Relaxed structures from a DFT study of an As vacancy near the interface of Al2O3 on In-terminated InAs(001)

They can include metastable forms and reference structures, such as a clean host or a free molecule. Learned potentials proposed many of the starting structures, and made any amorphous part.

A periodic cell (Al124As79H4In96O208, charge -1), relaxed in HSE06:
511
Lattice="12.2171 12.2171 0 -12.2171 12.2171 0 -0.1269 -0.2775 28.9809" pbc="T T T"
In 3.283 5.481 0.032
In 3.298 17.692 0.035
O -2.022 22.149 0.031
In -9.539 12.396 0.319
In 2.678 12.39 0.335
In 6.345 8.73 0.479
In -5.902 8.825 0.547
In -0.29 9.033 0.609
In -6.064 15.247 0.635
In -3.232 18.342 0.612
In -0.238 21.151 0.563
In -3.244 6.249 0.729
In 9.333 11.745 0.665
In -2.91 11.799 0.656
In 6.148 15.268 0.669
As 1.361 4.255 1.463
As 1.416 16.402 1.486
As 4.469 7.338 1.65
As 4.475 19.558 1.667
As 1.44 10.607 1.848
As 1.463 22.784 1.79
As 10.755 13.548 1.904
As -1.461 13.552 1.928
As -7.843 13.733 1.862
As 4.415 13.695 1.87
As 7.457 10.562 1.991
As -4.785 10.656 2.033
As -4.641 16.786 2.165
As 7.552 16.832 2.179
As -1.54 19.549 2.182
As -1.629 7.575 2.293
In 3.022 8.98 3.221
In 2.993 21.165 3.228
In 2.818 3.031 3.33
In 0.062 5.866 3.287
In 5.952 12.144 3.407
In -3.042 15.129 3.449
In 9.169 15.147 3.374
In 2.892 15.223 3.361
In 0.053 17.869 3.406
In -3.144 21.216 3.441
In 5.918 6.049 3.495
In -0.003 12.078 3.547
In -6.347 12.183 3.454
In 5.922 18.306 3.535
In 0.032 24.267 3.458
In -3.175 9.249 3.654
As 1.478 7.516 4.825
As 4.541 10.461 4.841
As 1.504 19.621 4.82
As -1.509 4.433 4.894
As 4.339 4.504 4.913
As -7.79 10.499 4.87
As -10.743 13.644 4.948
As 7.583 13.624 4.873
As -4.708 13.653 4.904
As -1.576 22.753 4.922
As -4.707 7.589 5.006
As 1.545 13.626 4.966
As 4.437 16.677 4.954
As -4.652 19.698 4.971
As -1.408 16.356 5.129
As -1.691 10.85 5.202
In -3.097 5.993 6.372
In -0.085 9.076 6.366
In 3.069 12.016 6.371
In -9.242 12.065 6.431
In 9.09 12.073 6.417
In 6.044 15.144 6.411
In -6.274 15.199 6.358
In -3.07 18.062 6.35
In -0.06 21.135 6.372
In -0.082 2.905 6.474
In 2.919 6.056 6.486
In 6.073 9.026 6.463
In -6.227 9.098 6.495
In 2.958 18.198 6.5
In -3.257 12.542 6.879
In 0.02 14.675 6.871
As -1.6 7.522 7.917
As 1.495 10.56 7.887
As -7.707 13.593 7.939
As 4.545 13.588 7.936
As -4.696 16.651 7.887
As 7.588 16.687 7.91
As -1.598 19.62 7.913
As 1.425 22.73 7.9
As 1.421 4.46 7.982
As 4.544 7.506 7.977
As -4.72 10.618 8.017
As 7.574 10.572 7.983
As 10.585 13.607 7.968
As 1.464 16.614 7.995
As 4.524 19.72 7.995
In 0.01 12.487 8.999
In -3.275 14.723 9.048
In -3.095 9.107 9.446
In 3.043 9.103 9.431
In -9.254 15.112 9.446
In -3.117 21.175 9.425
In 2.972 21.257 9.449
In -0.101 24.25 9.433
In -6.115 5.989 9.493
In -0.145 5.96 9.48
In 6.063 12.121 9.517
In 3.051 15.15 9.496
In 9.069 15.165 9.477
In -0.177 18.019 9.492
In -6.17 18.142 9.486
In -6.253 12.082 9.583
As -1.494 10.819 10.694
As 1.484 7.524 10.831
As -1.77 16.35 10.842
As 1.45 19.623 10.831
As 1.399 1.376 10.97
As -4.589 7.535 11
As 4.518 10.611 11.032
As 1.469 13.613 10.953
As -4.712 13.667 11.027
As -7.72 16.598 10.991
As 4.599 16.63 11.014
As -4.624 19.658 10.993
As -1.605 22.722 10.953
As -1.645 4.419 11.075
As -7.806 10.571 11.062
As 7.575 13.672 11.052
In -0.003 9.176 12.198
In 0.008 21.161 12.345
In 2.928 5.974 12.377
In -3.09 12.101 12.389
In 2.952 18.152 12.394
In -6.19 9.023 12.489
In 6.051 9.002 12.477
In 9.12 12.077 12.472
In 2.987 12.188 12.544
In -0.14 15.025 12.489
In -3.106 18.046 12.469
In -0.125 2.825 12.566
In -3.102 6.032 12.607
In -9.291 12.174 12.571
In -6.229 15.133 12.634
In 6.051 15.147 12.659
As -1.354 7.611 13.797
As -1.417 19.6 13.826
As 4.38 7.519 13.883
As 1.42 10.585 13.942
As 7.519 10.63 13.94
As -4.702 10.676 13.9
As 1.418 16.624 13.949
As 4.385 19.723 13.896
As 1.425 4.454 13.964
As 1.399 22.735 13.957
As -4.72 4.555 14.207
As -1.564 13.436 14.152
As 10.665 13.43 14.184
As -7.78 13.607 14.216
As 4.479 13.621 14.212
As -4.755 16.729 14.179
In -2.994 9.172 15.136
In -2.984 21.295 15.112
In -3.454 14.774 15.365
In 8.783 14.801 15.373
In 3.159 3.296 15.526
In -0.006 6.028 15.471
In -9.269 9.13 15.518
In 2.943 9.154 15.498
In 3.163 15.498 15.525
In 0.001 18.138 15.526
In 5.713 6.015 15.588
H -3.926 7.716 15.641
In 5.718 18.228 15.612
In -0.2 11.674 15.691
In -6.323 11.877 15.696
In 5.903 11.877 15.696
H -3.962 19.893 15.655
In -0.205 23.841 15.693
O -5.024 13.534 16.012
O 7.214 13.541 16.002
O -7.473 10.084 16.112
O 4.74 10.088 16.108
O -1.229 22.076 16.233
O -1.223 9.922 16.264
O 3.999 5.023 16.485
O 3.998 17.23 16.488
O -1.351 5.205 16.674
O -1.287 17.349 16.808
O 6.382 7.542 16.887
O -5.816 7.555 16.888
O 1.379 6.724 16.973
O 1.395 18.931 16.974
O 3.76 7.71 17.119
O 3.783 19.914 17.137
Al -7.045 8.759 17.204
Al 5.162 8.756 17.195
O -11.068 12.278 17.214
O 1.158 12.297 17.222
O 2.385 2.603 17.343
O -3.924 9.826 17.257
O 8.329 9.788 17.268
O 2.38 14.832 17.35
O -3.296 14.864 17.417
O 8.938 14.877 17.418
O 1.746 9.637 17.466
O 1.742 21.837 17.472
Al 3.021 6.106 17.559
O -2.48 7.745 17.618
Al -4.264 8.091 17.575
Al 7.947 8.055 17.573
Al 3.03 18.317 17.567
O -2.484 19.922 17.604
Al -2.425 5.966 17.737
O -0.754 1.816 17.807
O -4.057 5.327 17.83
Al -1.475 9.203 17.848
Al -4.959 13.562 17.778
Al 7.266 13.563 17.767
O -0.758 14.026 17.814
O -4.044 17.537 17.845
Al -2.408 18.158 17.781
Al -1.511 21.4 17.833
Al 0.924 1.674 17.929
O -6.208 12.279 17.931
O 6.019 12.276 17.921
Al 0.921 13.904 17.947
Al 1.342 8.082 18.119
Al 1.323 20.284 18.124
Al -10.373 11.14 18.37
Al 1.849 11.153 18.372
O 8.665 12.668 18.438
Al 8.666 10.944 18.524
Al -3.554 10.952 18.531
O -3.559 12.674 18.457
Al -4.001 3.769 18.568
O -6.53 9.617 18.608
O 5.69 9.615 18.594
Al -4.002 15.977 18.574
Al -2.237 13.967 18.718
Al 9.983 13.968 18.71
O 6.726 14.995 18.728
O -1.794 10.661 18.807
O 10.431 10.66 18.785
O -5.49 14.99 18.751
O 2.609 4.875 18.939
O -0.21 8.463 18.904
O -8.804 11.48 18.899
O 3.421 11.487 18.898
O -0.237 20.661 18.892
Al 2.931 3.136 18.962
Al -7.129 11.233 18.983
Al 5.094 11.229 18.973
Al 2.934 15.359 18.966
O 2.62 17.1 18.955
O 2.429 7.353 19.302
O -4.668 7.716 19.298
O 7.537 7.713 19.295
O 2.417 19.582 19.315
O -6.676 17.339 19.444
O 5.532 17.337 19.431
O -2.18 5.885 19.479
O -2.18 18.116 19.526
O 1.592 2.127 19.596
O 1.595 14.362 19.612
O -3.018 3.03 19.86
Al -5.836 6.507 19.887
Al 6.389 6.504 19.912
O -11.441 11.537 19.863
O 0.778 11.542 19.871
O -2.994 15.262 19.861
O -4.193 10.224 19.955
O 8.029 10.222 19.952
Al 5.801 15.75 20.042
Al 11.184 11.509 20.141
O -7.99 14.867 20.087
O 4.234 14.854 20.078
Al -6.415 15.754 20.06
Al -5.658 9.162 20.191
Al 6.562 9.153 20.179
Al -1.031 11.515 20.154
O 0.233 6.187 20.337
O -1.605 13.154 20.314
O 10.61 13.151 20.302
O 0.241 18.391 20.344
Al 1.943 5.704 20.409
O -6.949 7.818 20.357
O 5.266 7.817 20.354
Al 1.953 17.921 20.43
O -0.682 3.396 20.482
Al -1.078 5.045 20.544
Al 3.561 7.907 20.544
O -0.658 15.606 20.523
Al -0.592 20.029 20.544
Al 3.56 20.137 20.543
Al -0.578 7.831 20.556
Al -1.069 17.251 20.56
O 5.535 10.786 20.747
Al -3.14 6.614 20.83
O -6.684 10.799 20.758
O -2.325 8.164 20.948
Al -3.127 18.812 20.897
Al 0.822 2.8 21.032
O -2.33 20.372 20.973
Al 0.857 15.031 21.072
O -4.743 6.071 21.227
O -9.235 9.432 21.229
O 2.974 9.417 21.222
O -4.742 18.295 21.266
Al -2.132 2.389 21.362
Al -3.298 9.74 21.424
Al 8.917 9.73 21.424
Al -10.687 12.176 21.393
Al 1.531 12.166 21.407
Al -2.113 14.61 21.377
O 3.099 6.502 21.495
O -1.621 10.54 21.522
O 10.594 10.539 21.509
O 3.108 18.736 21.503
O 1.697 4.237 21.562
O -8.932 12.325 21.605
O 3.288 12.304 21.604
O 5.928 13.291 21.647
Al -7.993 13.88 21.645
Al 4.234 13.854 21.628
O -5.521 15.806 21.588
O 6.696 15.788 21.572
O 1.741 16.463 21.601
O -6.296 13.32 21.67
O -2.104 5.529 21.873
O -4.866 8.811 21.929
O 7.347 8.807 21.927
Al -8.141 10.677 21.923
Al 4.077 10.655 21.906
O -2.077 17.725 21.909
O 0.288 20.509 21.934
O 0.295 8.294 21.953
O 0.816 1.407 22.099
O 0.837 13.622 22.119
Al 6.591 11.723 22.234
Al -5.622 11.755 22.241
O -3.951 11.17 22.349
O 8.269 11.156 22.349
O -3.445 13.894 22.348
O 8.763 13.883 22.347
O 0.842 10.938 22.447
O 0.835 23.165 22.433
Al 1.66 9.339 22.501
Al 1.639 21.567 22.465
Al -5.138 14.406 22.624
Al 7.07 14.378 22.601
Al -5.13 5.137 22.69
Al -5.133 17.36 22.737
O -1.25 2.976 22.925
O -8.402 14.937 22.93
O 3.856 14.907 22.924
O 5.277 5.17 23.012
Al 4.027 6.407 22.968
O -1.229 15.193 22.962
O 5.292 17.374 22.995
Al 4.051 18.624 22.963
Al -0.795 10.765 23.087
Al -0.802 22.991 23.077
O -7.387 7.92 23.177
O 4.83 7.909 23.16
O -6.858 10.949 23.165
O 5.35 10.918 23.152
Al 1.484 4.584 23.343
O 0.117 5.624 23.422
Al 6.538 8.149 23.378
Al -5.679 8.16 23.375
Al -3.238 12.417 23.449
Al 8.969 12.407 23.446
Al 1.567 16.826 23.403
O 0.178 17.841 23.435
O -3.763 4.345 23.514
O -1.365 12.429 23.504
O 10.839 12.432 23.497
O -3.765 16.54 23.537
Al -0.163 1.705 23.642
Al -1.794 4.967 23.587
O -9.207 10.442 23.59
O 3.004 10.384 23.587
Al -1.72 17.174 23.613
Al -0.14 13.917 23.663
Al 0.017 7.443 23.814
O 1.8 8.213 23.813
O -5.054 12.809 23.795
O 7.146 12.781 23.782
Al 0.041 19.665 23.799
O 1.773 20.491 23.807
O -4.988 6.619 23.938
Al 4.807 15.933 23.916
Al -7.442 15.955 23.926
O 2.832 5.56 24.036
O -4.974 18.839 23.975
O 2.913 17.831 24.091
O -0.715 9.373 24.161
O -5.9 15.068 24.186
O 6.37 15.057 24.184
O -0.729 21.616 24.167
O 1.061 3.144 24.262
O -1.76 6.738 24.289
O 1.111 15.366 24.286
O -1.705 18.955 24.291
Al -7.951 11.346 24.439
Al 4.261 11.274 24.439
O -5.651 9.076 24.971
O 6.58 9.073 24.96
O -3.285 11.335 24.955
O 8.921 11.341 24.96
Al 2.621 21.451 25.04
Al -3.917 3.612 25.111
Al 2.645 9.152 25.069
O -7.718 12.929 25.054
O 4.479 12.861 25.052
Al -3.853 15.86 25.15
O 0.589 0.925 25.24
O -2.182 4.15 25.331
O 0.606 13.13 25.252
Al -5.73 13.524 25.334
Al 6.495 13.465 25.334
O -2.122 16.383 25.353
Al -4.737 10.475 25.535
O 4.501 16.636 25.549
O 4.486 4.53 25.563
Al 7.497 10.442 25.552
Al 3.365 5.941 25.726
Al -5.004 6.359 25.713
O 0.434 7.571 25.692
O 0.408 19.786 25.68
O 3.572 7.731 25.765
O 4.209 10.12 25.774
O -8.001 10.203 25.774
Al 3.651 18.255 25.778
Al -4.87 18.621 25.769
O 3.481 20.079 25.789
Al 1.3 2.471 25.868
Al -0.257 9.264 25.893
O -4.034 14.24 25.902
O 8.173 14.213 25.904
Al 1.328 14.678 25.889
Al -0.239 21.519 25.89
Al -1.899 6.863 26.006
O 1.425 10.16 25.993
Al -1.713 19.114 26.022
O 1.414 22.425 25.99
Al -7.082 8.49 26.107
Al 5.208 8.417 26.157
O -5.767 11.745 26.223
O 6.447 11.704 26.222
O -4.953 16.846 26.174
O 7.218 16.823 26.168
O -6.637 6.77 26.28
O -0.843 10.909 26.433
Al -11.563 11.815 26.423
Al 0.668 11.778 26.42
O -0.85 23.161 26.438
O 5.875 6.87 26.548
O -3.6 7.074 26.481
O -3.424 19.294 26.491
Al -2.527 11.17 26.564
Al 9.686 11.192 26.557
Al 4.096 13.546 26.63
Al -8.11 13.61 26.636
O 5.641 14.387 26.708
O -6.579 14.479 26.711
O -9.464 14.575 26.72
Al -1.32 4.036 26.842
O -1.57 8.409 26.84
O 2.761 14.526 26.766
Al 5.649 16.162 26.775
Al -6.552 16.274 26.778
O 8.452 9.942 26.942
O -3.814 9.97 26.936
Al -1.272 16.266 26.879
O -1.467 20.658 26.914
O 0.19 3.161 27.019
O -0.848 5.729 26.995
O 0.223 15.361 27.047
O -0.721 17.938 27.025
O 2.267 5.683 27.086
Al 5.107 10.945 27.107
Al -7.094 10.98 27.117
O 2.437 17.935 27.072
Al 0.858 18.84 27.126
Al 0.709 6.625 27.164
Al -3.487 14.02 27.615
Al 8.71 14.018 27.625
Al -3.143 8.568 27.748
O -6.702 9.369 27.693
O 5.517 9.373 27.714
O -2.749 12.42 27.725
O 9.441 12.412 27.746
O 4.036 12.136 27.756
O -8.157 12.189 27.759
Al -3.078 20.756 27.758
O -2.146 2.893 27.909
O -2.116 15.097 27.916
O -11.267 12.601 28.005
O 0.947 12.556 28.011
H -2.942 17.276 28.14
H -2.831 5.15 28.319
O -7.209 16.491 28.408
O 5.021 16.463 28.397
O 0.991 19.775 28.546
O 0.849 7.573 28.571
In -0.265 2.098 28.823
O -4.679 13.908 28.836
In -0.247 14.273 28.829
O -4.233 7.751 28.925
O -2.183 9.716 28.938
O 7.531 13.95 28.855
O -4.164 19.919 28.933

A periodic cell (Al124As79H4In96O208, charge -2, net moment 1 μB), relaxed in HSE06:
511
Lattice="12.2171 12.2171 0 -12.2171 12.2171 0 -0.1269 -0.2775 28.9809" pbc="T T T"
In 3.304 5.456 0.046
In 3.312 17.667 0.047
O -2.013 22.139 0.003
In -9.548 12.378 0.333
In 2.664 12.375 0.35
In 6.36 8.72 0.469
In -5.881 8.802 0.525
In -0.294 9.032 0.641
In 9.331 11.738 0.647
In -2.915 11.795 0.641
In -6.055 15.213 0.63
In -3.216 18.346 0.621
In -0.245 21.149 0.602
In -3.221 6.246 0.731
In 6.154 15.237 0.661
As 1.36 4.24 1.452
As 1.41 16.392 1.477
As 4.478 7.332 1.642
As 4.484 19.552 1.656
As 1.462 22.776 1.808
As 1.439 10.601 1.866
As 10.749 13.547 1.88
As -1.468 13.553 1.908
As -7.843 13.716 1.863
As 4.408 13.687 1.871
As -4.783 10.638 2.019
As 7.46 10.554 1.982
As -4.636 16.774 2.146
As 7.558 16.823 2.155
As -1.55 19.552 2.213
As -1.631 7.57 2.316
In 3.029 8.966 3.225
In 3.003 21.151 3.232
In 2.817 3.02 3.326
In 0.065 5.85 3.288
In 5.947 12.134 3.402
In -3.047 15.12 3.45
In 9.165 15.138 3.364
In 2.88 15.212 3.363
In 0.054 17.857 3.408
In 5.924 6.038 3.484
In -0.01 12.087 3.546
In -6.338 12.169 3.451
In 5.93 18.297 3.521
In -3.157 21.221 3.462
In 0.022 24.274 3.454
In -3.183 9.246 3.662
As 1.48 7.501 4.821
As 4.535 10.458 4.843
As 1.503 19.613 4.818
As -1.514 4.419 4.89
As 4.344 4.493 4.904
As -7.787 10.49 4.869
As -10.745 13.639 4.947
As -4.696 13.629 4.908
As 7.576 13.619 4.864
As 4.436 16.673 4.94
As -1.58 22.759 4.924
As -4.712 7.579 5.006
As 1.523 13.636 4.98
As -4.664 19.692 4.975
As -1.417 16.355 5.128
As -1.688 10.84 5.197
In -6.267 15.185 6.35
In -3.103 5.979 6.37
In -0.086 9.062 6.359
In 3.052 12.012 6.368
In -9.241 12.058 6.43
In 9.079 12.072 6.418
In 6.032 15.134 6.405
In -3.079 18.057 6.353
In -0.062 21.132 6.367
In -0.086 2.897 6.474
In 2.923 6.043 6.481
In 6.061 9.02 6.468
In -6.232 9.087 6.499
In 2.958 18.188 6.496
In -3.226 12.521 6.892
In -0.022 14.684 6.893
As -1.606 7.511 7.911
As 1.484 10.548 7.883
As -7.706 13.586 7.936
As 4.531 13.583 7.933
As -4.702 16.645 7.886
As 7.576 16.675 7.908
As -1.605 19.62 7.909
As 1.422 22.725 7.898
As 1.42 4.451 7.978
As 4.536 7.497 7.98
As -4.72 10.605 8.013
As 7.565 10.568 7.982
As 10.58 13.6 7.97
As 1.458 16.614 7.99
As 4.518 19.709 7.996
In -0.029 12.464 8.984
In -3.238 14.733 9.029
In -3.105 9.09 9.443
In 3.033 9.096 9.428
In -9.255 15.103 9.443
In -3.127 21.169 9.423
In 2.969 21.252 9.448
In -0.107 24.241 9.434
In -0.15 5.95 9.473
In 6.05 12.115 9.513
In 3.032 15.142 9.495
In 9.059 15.155 9.475
In -0.18 18.021 9.486
In -6.178 18.13 9.487
In 6.089 18.192 9.495
In -6.245 12.078 9.578
As -1.506 10.793 10.699
As 1.475 7.514 10.83
As -1.772 16.358 10.84
As 1.444 19.621 10.832
As 1.447 13.595 10.941
As 1.393 1.371 10.967
As -4.6 7.521 11.001
As 4.508 10.602 11.03
As -4.702 13.674 11.011
As -7.733 16.594 10.998
As 4.579 16.621 11.018
As -4.633 19.649 10.993
As -1.611 22.71 10.955
As -1.652 4.41 11.068
As -7.806 10.567 11.056
As 7.564 13.662 11.051
In -0.013 9.158 12.206
In 2.909 5.966 12.386
In -3.105 12.089 12.38
In 2.933 18.145 12.402
In 0.001 21.15 12.35
In -6.203 9.01 12.487
In 6.036 8.989 12.475
In 9.107 12.062 12.468
In 2.972 12.182 12.533
In -0.147 15.021 12.48
In -3.109 18.043 12.469
In -0.134 2.818 12.56
In -3.109 6.02 12.601
In -9.295 12.166 12.562
In -6.23 15.122 12.624
In 6.037 15.138 12.656
As -1.361 7.588 13.808
As -1.422 19.591 13.839
As 4.367 7.508 13.894
As 1.414 10.575 13.939
As 7.509 10.611 13.94
As -4.709 10.658 13.899
As 4.371 19.714 13.904
As 1.397 4.453 13.974
As 1.389 16.626 13.959
As 1.395 22.73 13.953
As -1.57 13.422 14.14
As -4.725 4.546 14.202
As 10.658 13.416 14.175
As -7.782 13.594 14.207
As 4.469 13.606 14.205
As -4.758 16.723 14.172
In -2.991 9.168 15.137
In -2.982 21.296 15.12
In -3.462 14.757 15.342
In 8.773 14.782 15.354
In 3.155 3.286 15.499
In -0.024 6.02 15.509
In -9.278 9.126 15.519
In 2.933 9.149 15.501
In 3.155 15.49 15.501
In 5.725 6.009 15.586
In -0.016 18.137 15.56
In 5.724 18.225 15.608
H -3.896 7.706 15.677
In -0.208 11.666 15.681
In -6.33 11.862 15.689
In 5.894 11.862 15.692
H -3.928 19.88 15.693
In -0.211 23.833 15.686
O -5.026 13.519 15.991
O 7.21 13.524 15.982
O -7.488 10.076 16.12
O 4.724 10.08 16.119
O -1.222 22.064 16.242
O -1.22 9.908 16.268
O 3.999 5.011 16.459
O 3.995 17.22 16.465
O -1.302 5.223 16.799
O -5.82 7.567 16.868
O 6.38 7.556 16.869
O -1.242 17.378 16.919
O 1.39 6.734 16.979
O 1.402 18.946 16.978
O 3.757 7.699 17.17
Al -7.053 8.756 17.215
Al 5.154 8.753 17.211
O -11.068 12.282 17.201
O 1.158 12.298 17.207
O 3.778 19.905 17.181
O 2.367 2.623 17.323
O -3.932 9.833 17.252
O 8.318 9.798 17.26
O 2.361 14.849 17.331
O -3.31 14.858 17.397
O 8.92 14.869 17.403
Al 3.027 6.087 17.527
O 1.747 9.64 17.468
Al 3.033 18.3 17.539
O 1.746 21.843 17.477
Al -4.268 8.097 17.571
Al 7.944 8.064 17.569
O -2.483 7.753 17.666
Al 7.262 13.563 17.747
O -2.484 19.935 17.656
O -0.768 1.819 17.782
O -4.049 5.333 17.845
Al -2.423 5.982 17.812
Al -4.963 13.562 17.756
O -0.773 14.023 17.782
O -4.037 17.543 17.847
Al -2.408 18.176 17.848
Al -1.497 21.401 17.847
Al 0.911 1.681 17.898
Al -1.467 9.203 17.857
O -6.214 12.282 17.914
O 6.012 12.28 17.906
Al 0.907 13.908 17.916
Al 1.353 8.087 18.131
Al 1.334 20.293 18.137
Al -10.369 11.153 18.364
Al 1.851 11.162 18.364
O -3.568 12.671 18.448
O 8.656 12.666 18.433
Al -3.553 10.949 18.531
Al 8.668 10.942 18.523
Al -4.012 3.764 18.555
O -6.546 9.623 18.616
O 5.678 9.622 18.605
Al -4.011 15.974 18.556
Al -2.246 13.963 18.697
Al 9.974 13.964 18.694
O -5.511 14.999 18.708
O 6.705 15.003 18.69
O -1.791 10.664 18.805
O 10.435 10.665 18.784
Al 2.905 3.155 18.946
O 2.598 4.902 18.924
O -0.207 8.468 18.92
O -8.806 11.498 18.904
O 3.418 11.499 18.903
O 2.602 17.123 18.94
O -0.228 20.672 18.914
Al -7.129 11.248 18.982
Al 5.094 11.245 18.974
Al 2.902 15.376 18.952
O -4.7 7.738 19.284
O 7.511 7.732 19.283
O 2.386 7.382 19.366
O -6.689 17.368 19.397
O 5.519 17.367 19.386
O 2.379 19.607 19.372
O 1.57 2.132 19.564
O -2.223 5.889 19.565
O 1.567 14.363 19.58
O -2.231 18.11 19.603
O -3.023 3.027 19.842
O -3.005 15.253 19.84
Al -5.834 6.517 19.882
Al 6.389 6.515 19.904
O -11.436 11.544 19.855
O 0.782 11.547 19.859
O -4.174 10.213 19.958
O 8.049 10.21 19.954
Al -6.453 15.77 19.999
Al 5.759 15.766 19.982
Al -1.025 11.517 20.148
Al 11.19 11.513 20.137
O -8.02 14.887 20.071
O 4.2 14.875 20.063
Al -5.654 9.171 20.191
Al 6.566 9.165 20.183
O -1.591 13.158 20.289
O 10.624 13.157 20.283
Al 1.938 5.742 20.401
O 0.205 6.189 20.377
O -6.946 7.825 20.389
O 5.27 7.826 20.385
Al 1.941 17.958 20.421
O 0.208 18.4 20.384
O -0.701 3.393 20.505
O -0.683 15.607 20.529
Al -1.097 5.039 20.58
Al -0.561 7.852 20.58
Al 3.565 7.923 20.565
Al -1.091 17.25 20.594
Al -0.571 20.059 20.577
Al 3.563 20.15 20.562
O -6.664 10.842 20.746
O 5.557 10.835 20.738
Al 0.821 2.8 21
Al -3.131 6.595 20.953
O -2.306 8.141 21.027
Al 0.844 15.029 21.038
Al -3.122 18.799 21.006
O -2.309 20.353 21.048
O -4.757 6.064 21.242
O -9.194 9.464 21.235
O 3.017 9.452 21.232
Al -2.137 2.383 21.349
O -4.756 18.289 21.274
Al -3.301 9.745 21.442
Al 8.916 9.736 21.441
Al -10.674 12.195 21.374
Al 1.545 12.185 21.384
Al -2.119 14.602 21.357
O 1.703 4.237 21.505
O 3.104 6.51 21.517
O -1.616 10.544 21.523
O 10.601 10.543 21.512
O -5.613 15.83 21.531
O 6.606 15.813 21.51
O 1.728 16.466 21.541
O 3.111 18.739 21.521
O -8.925 12.371 21.61
O 3.294 12.353 21.608
O 5.906 13.377 21.745
Al 4.221 13.934 21.669
Al -8.001 13.954 21.68
O -6.315 13.398 21.752
O -4.839 8.786 21.933
O 7.374 8.782 21.929
Al -8.107 10.736 21.892
Al 4.111 10.72 21.878
O 0.343 20.529 21.949
O -2.125 5.435 21.967
O 0.348 8.307 21.961
O -2.102 17.643 21.996
O 0.812 1.422 22.08
O 0.83 13.633 22.097
Al 6.608 11.831 22.289
Al -5.605 11.858 22.29
O 8.771 13.845 22.292
O -3.436 13.858 22.294
O 0.858 10.958 22.427
O -3.963 11.17 22.36
O 8.258 11.156 22.357
O 0.854 23.187 22.419
Al 1.71 9.376 22.515
Al 1.697 21.608 22.488
Al -5.211 5.082 22.662
Al 7.13 14.541 22.691
Al -5.078 14.562 22.708
Al -5.215 17.312 22.702
O -8.578 15.039 22.906
O 3.655 15.019 22.898
O -1.227 3.006 22.964
Al 4.027 6.428 22.995
O -1.202 15.218 22.984
O 5.255 17.359 23.037
Al 4.049 18.636 22.985
O 5.242 5.162 23.052
Al -0.769 10.774 23.08
Al -0.776 22.999 23.072
O -7.342 7.896 23.231
O 4.876 7.894 23.214
O -6.851 10.992 23.162
O 5.356 10.965 23.153
Al 1.619 4.504 23.302
O 0.264 5.598 23.403
Al -5.627 8.109 23.374
Al 6.591 8.107 23.379
Al -3.222 12.42 23.437
Al 8.986 12.409 23.435
Al 1.678 16.747 23.357
O 0.309 17.824 23.422
O -4.131 3.929 23.47
O -1.346 12.438 23.496
O 10.861 12.444 23.488
O -4.123 16.148 23.486
Al -0.139 1.697 23.639
Al -1.466 4.957 23.592
O -9.212 10.442 23.587
O 2.997 10.394 23.593
Al -1.421 17.176 23.616
Al -0.118 13.909 23.657
Al 0.125 7.46 23.809
O 1.876 8.198 23.791
O -5 12.842 23.826
O 7.209 12.806 23.821
Al 0.145 19.684 23.802
O 1.856 20.471 23.788
O -4.917 6.54 23.914
Al 4.68 15.934 23.949
O -4.903 18.766 23.946
Al -7.554 15.961 23.957
O 2.871 5.538 24.063
O 2.94 17.799 24.108
O -0.645 9.389 24.157
O -6.16 14.937 24.219
O 6.073 14.902 24.214
O -0.657 21.632 24.165
O 1.076 3.132 24.264
O -1.61 6.736 24.257
O 1.113 15.354 24.288
O -1.573 18.957 24.261
Al -7.96 11.329 24.436
Al 4.253 11.262 24.44
O 6.632 9.046 24.946
O -3.252 11.316 24.94
O 8.963 11.318 24.947
O -5.598 9.043 24.955
Al 2.661 9.137 25.091
O 4.422 12.829 25.098
O -7.779 12.89 25.098
Al 2.645 21.429 25.064
O 0.61 0.912 25.234
Al -3.889 3.598 25.154
O -2.194 4.234 25.247
O 0.623 13.119 25.246
Al -3.846 15.837 25.169
Al -5.784 13.508 25.331
Al 6.429 13.459 25.325
O -2.148 16.452 25.265
Al 7.518 10.443 25.53
Al -4.714 10.467 25.512
O 4.457 4.506 25.617
O 4.463 16.62 25.607
Al -4.989 6.325 25.701
O 0.524 7.602 25.697
O -7.975 10.161 25.75
O 0.497 19.821 25.686
Al 3.382 5.938 25.764
O 3.576 7.721 25.793
O 4.237 10.087 25.756
Al 3.651 18.241 25.807
Al -4.866 18.587 25.753
O 3.497 20.056 25.816
Al 1.312 2.457 25.871
Al -0.221 9.269 25.895
O -4.067 14.238 25.911
O 8.14 14.22 25.913
Al 1.33 14.666 25.891
Al -0.204 21.522 25.895
Al -1.876 6.865 25.96
O 1.456 10.168 26.006
Al -1.711 19.117 25.983
O 1.45 22.429 26.001
Al 5.229 8.408 26.128
Al -7.051 8.467 26.079
O -5.77 11.719 26.198
O 6.442 11.685 26.201
O -4.953 16.818 26.174
O 7.218 16.794 26.171
O -6.609 6.752 26.254
O -3.57 7.045 26.428
O -0.821 10.904 26.435
Al -11.539 11.811 26.426
Al 0.687 11.778 26.424
O -3.415 19.276 26.441
O -0.823 23.153 26.447
O 5.876 6.849 26.498
Al 9.71 11.177 26.55
Al -2.507 11.159 26.552
Al 4.074 13.518 26.677
Al -8.13 13.576 26.68
Al -1.328 4.052 26.797
O -1.554 8.402 26.797
O 5.625 14.342 26.778
O -6.591 14.426 26.777
O 2.745 14.514 26.801
O -9.474 14.562 26.759
Al 5.643 16.119 26.78
Al -6.554 16.222 26.783
Al -1.293 16.279 26.829
O -0.817 5.731 26.931
O 8.461 9.941 26.932
O -3.797 9.96 26.921
O -1.464 20.652 26.865
O 0.165 3.155 26.977
O 0.191 15.359 27.006
O -0.706 17.939 26.955
O 2.273 5.679 27.113
Al 5.114 10.921 27.1
Al -7.088 10.95 27.103
O 2.433 17.931 27.096
Al 0.868 18.846 27.131
Al 0.73 6.636 27.168
Al -3.5 14 27.608
Al 8.698 14 27.619
Al -3.117 8.563 27.728
O -6.677 9.342 27.67
O 5.541 9.349 27.696
O -2.734 12.414 27.707
O 9.458 12.409 27.727
Al -3.065 20.751 27.734
O -2.177 2.911 27.836
O -8.164 12.135 27.774
O 4.028 12.087 27.775
O -2.149 15.112 27.848
O -11.262 12.604 28.004
O 0.946 12.561 28.012
H -2.857 17.314 28.148
H -2.733 5.18 28.329
O -7.184 16.477 28.42
O 5.041 16.453 28.408
O 0.824 7.57 28.584
O 0.954 19.764 28.561
In -0.267 2.106 28.801
In -0.256 14.286 28.81
O -4.215 7.726 28.881
O -2.172 9.706 28.917
O -4.654 13.863 28.863
O 7.559 13.911 28.885
O -4.156 19.901 28.892
